Computed values

With r2SCAN, we obtain for a random alloy of Y0.25Gd1.75O3 (Ia-3) a mean sizes of spin moments in atomic spheres (Gd) of 6.85 μB.

With r²SCAN+U, we obtain for a chemically disordered alloy of MoₓV₁₋ₓO₂ (x = 0.25) (P4₂/mnm, No. 136) a mean sizes of spin moments in atomic spheres (V) of 1.00 μB, a mean sizes of spin moments in atomic spheres (Mo) of 0.86 μB and a mean sizes of spin moments in atomic spheres (O) of 0.06 μB.

With r²SCAN+rVV10, we obtain for a chemically disordered alloy of V₂O₄.₆₂₅Te₀.₃₇₅ (Pmmn, No. 59) (remark: The cell didn't keep the structure that is given, since its atoms moved up to 1.3 Å from their sites, so its values are those of a distorted form) a mean sizes of spin moments in atomic spheres (V) of 0.27 μB.

Calculations on a chemically disordered alloy of GdTaₓNb₁₋ₓO₄ (x = 0.125) (C2/c, No. 15) with r2SCAN yield a mean sizes of spin moments in atomic spheres (Gd) of 6.88 μB.

With r2SCAN, we obtain for a chemically disordered alloy of GdₓSc₁₋ₓAlO₃ (x = 0.75) (Pnma, No. 62) a mean sizes of spin moments in atomic spheres (Gd) of 6.85 μB.

Calculations on a chemically disordered alloy of Co₂FeAl₀.₂₅Si₀.₇₅ (Fm3̄m, No. 225) with r2SCAN yield a mean sizes of spin moments in atomic spheres (Co) of 1.48 μB, a mean sizes of spin moments in atomic spheres (Fe) of 3.06 μB and a mean sizes of spin moments in atomic spheres (Al) of 0.06 μB.

With r²SCAN+U, we obtain for a chemically disordered alloy of LuVₓNi₁₋ₓO₃ (x = 0.375) (Pnma, No. 62) a mean sizes of spin moments in atomic spheres (Ni) of 1.65 μB and a mean sizes of spin moments in atomic spheres (V) of 0.37 μB.

Calculations on a random alloy of ZrIr0.25Mn0.75Ge (Pnma) with r2SCAN yield a mean sizes of spin moments in atomic spheres (Zr) of 0.14 μB, a mean sizes of spin moments in atomic spheres (Mn) of 3.43 μB and a mean sizes of spin moments in atomic spheres (Ir) of 0.06 μB.